amorphous InZnO_x (In/Zn = 1/1), In atom (neighbours O at 2.07, 2.10, 2.13, 2.18 and 2.29 Å; nearest metal In at 3.13 Å; 2.34 Å from the defect) at an O vacancy (charge +2; the missing O was bonded to 4 In; nearest metals In at 1.8 Å, In at 2.3 Å, In at 2.7 Å, In at 2.7 Å and In at 3.4 Å) | r²SCAN ΔSCF (remark: not checked against measurements; a learned potential made the glass; the structure isn't a minimum in HSE06; includes a lasting rearrangement of the glass; without the cell's charged background, about 0.2 eV higher per unit of positive charge) | In 3d core-level binding energy shift relative to the In average in the defect-free film -0.01 eV
amorphous InZnO_x (In/Zn = 1/2), metal atom (of those within 4 Å) whose 1s level changes most at interstitial H (charge +1) | r²SCAN ΔSCF (remark: not checked against measurements; a learned potential made the glass; without the cell's charged background, about 0.2 eV higher per unit of positive charge) | avg. ΔBE(In 3d) (4 In sites, vs. mean In BE of the defect-free film) 0.20 eV | lower end of the range of In 3d binding-energy shifts ΔE_b at 4 In sites (zero at the In mean of the film without defects) -0.02 eV | In 3d binding energy minus its mean over In atoms in the defect-free film, highest of 4 sites where the atom in question is In 0.46 eV
a-InGaZnO (In:Ga:Zn = 5:1:3), In atom (neighbours O at 2.15, 2.21, 2.22, 2.34 and 2.48 Å; H at 1.86 Å; nearest metal Zn at 3.12 Å; 1.86 Å from the defect) at an O vacancy holding one H (charge +1; as H on metal; the missing O was bonded to 3 In and 1 Zn; nearest metals In at 2.0 Å, In at 2.2 Å, Zn at 2.2 Å, In at 2.7 Å and In at 3.5 Å) | r²SCAN ΔSCF (remark: not checked against measurements; a learned potential made the glass; without the cell's charged background, about 0.2 eV higher per unit of positive charge) | In 3d core-level binding energy shift relative to the In average in the defect-free film 0.32 eV
amorphous In-Ga-Zn oxide (In:Ga:Zn = 4:1:1), In atom (with a share of the trapped electrons; neighbours O at 2.06, 2.10 and 2.16 Å; nearest metal In at 2.90 Å; 3.69 Å from the defect) at an O vacancy holding one H (charge -1; as H on metal; the missing O was bonded to 4 In; nearest metals In at 1.8 Å, In at 2.0 Å, In at 2.6 Å, In at 2.8 Å and In at 3.4 Å) | HSE06 ΔSCF on r²SCAN geometries (remark: not checked against measurements; a learned potential made the glass; it may ionize in a larger cell; metals trap two of the electrons, and in HSE06 such forms are almost never as stable as charge +1; without the cell's charged background, about 0.2 eV higher per unit of positive charge) | In 3d core-level binding energy shift relative to the In average in the defect-free film -0.51 eV